{"compound": "bare (111)-oriented rhodium surface", "system": "surface Rh atom (bonded to 9 Rh, and to S of the adsorbate; 0.1 Å above the adsorbate-free surface's top heavy atom; one of 2 alike) beside reacted BuSH (split into C4H9S (on Rh) and H (on Rh)), at a coverage of 1.01/nm²", "method": "r²SCAN+rVV10", "remark": "other products may be lower", "d_min(Rh–Rh) [Å]": 2.64, "d_max(Rh–Rh) [Å]": 2.80, "r(Rh_surf–S_ads) [Å]": 2.24}